DFT results

Crystal  Symmetry  System  Theory  Remark  Substitution energy [eV]
BaPd2P  I4_1/amd  Ag_{Pd}, 1 of 16 replaced  MACE-MPA-0 (machine-learned potential)  -  0.76
Nb2WCN2  P-6m2  S substituting for N, 1 in 8  DFT-HSE06  -  2.11
TiPt4S3Se7  P3m1  As_{S} (site 1 of 3), 1 of 9 replaced  PET-MAD-S 1.6 (machine-learned potential)  doubtful: it includes the strain energy of another functional's geometry  0.53
HfV3Ga2N2  P3m1  P_{N} (next to 3 Hf and 3 V), 1 of 8 replaced  DFT-HSE06  -  1.77